DFT results

clean (111) facet of Cu, reaction MoCp2H2 → C10H11Mo* + H* (by C-H scission; MoCp2H2 = bis(cyclopentadienyl)dihydridomolybdenum), surface cell area 0.88 nm², p = 10 Pa
functional: transition-state theory on rev-vdW-DF2//r2SCAN+rVV10
remark: this method missed its lab check on sticking probabilities; with estimated vibrations
log10 of the first-order rate constant for reaction of the adsorbed species, in s⁻¹, at 250 °C: 6.0

bare TiN(100), reaction SiH3(nBu) → C4H11Si* + H* (by C-H scission, with the H going to the surface's N; SiH3(nBu) = butylsilane), 1.16 nm² cell, gas at 10 Pa
functional: transition-state theory on rev-vdW-DF2//r2SCAN+rVV10
remark: this method missed its lab check on sticking probabilities; with estimated vibrations
log10 of the first-order rate constant for reaction of the adsorbed species, in s⁻¹, at 250 °C: 1.9

amorphous SiO2 film surface with an areal OH density of 4.1/nm², reaction O-H* + Ge2H6 → O-GeH3* + GeH4, surface cell area 1.45 nm², p = 10 Pa
functional: transition-state theory on optB88-vdW//r2SCAN+rVV10
remark: r2SCAN+rVV10 missed its lab check on sticking probabilities; one patch of a glass that a learned potential made; the slab has a lower form; with estimated vibrations
log10 of the first-order rate constant for reaction of the adsorbed species, in s⁻¹, at 250 °C: -7.7

amorphous HfO2 film surface with an areal OH density of 6.7/nm², reaction O-H* + HfCp2Cl2 → O-Hf(C5H5)Cl2* + CpH (HfCp2Cl2 = dichlorobis(cyclopentadienyl)hafnium) at a full inhibitor layer of aniline (bound by aniline + OH* → C6H6N* + H2O; 4.2 per nm²), surface cell area 1.19 nm², p = 10 Pa
functional: transition-state theory on HSE06-D3(BJ)//r2SCAN+rVV10
remark: not checked against measurements; from a constrained structure, not a true saddle; one patch of a glass that a learned potential made; with estimated vibrations
log10 of the first-order rate constant for reaction of the adsorbed species, in s⁻¹, at 250 °C: -44.8